When Al4 Ga1 In1 N3 P3 (No. 8) (-1.5% [100] uniaxial strain) is calculated with r2SCAN-L, the calculated band gap is 0.64 eV. We ran LDA on hexagonal KGaO<sub>2</sub> (#194) and found that its formation energy is -1.99 eV per atom.